Simulation summary

Q: What does r2SCAN+rVV10 give for a surface Ga atom (bonded to 3 N, and to S of the adsorbate; 0.1 Å above the adsorbate-free surface's top heavy atom) beside reacted EtSH (split into C2H5S (on Ga) and H (on N)) on clean GaN(10-10) slab (coverage 1.01 × 10¹⁴ cm⁻²) (remark: other products may be lower)?
A: The smallest bonded Ga–N distance is 1.95 Å, the largest bond length d(Ga–N) is 1.97 Å and the bond length between surface Ga and adsorbate S is 2.23 Å.